DFT results

We ran RPBE on r²SCAN geometries on Os impurity in IrO₂ (iridium dioxide) (space group #136) (rich limits from the elemental reference phases or the onset of spontaneous vacancy formation, neglecting secondary compound phases) (remark: the same calculation in r2SCAN missed its lab check) and found that its activation energy for Ir-vacancy-mediated diffusion at equilibrium under Ir-rich conditions, referenced to the most stable site is 6.23 eV and its O-rich equilibrium activation enthalpy of diffusion via V_Ir, with its most stable site as the zero of energy is 4.40 eV.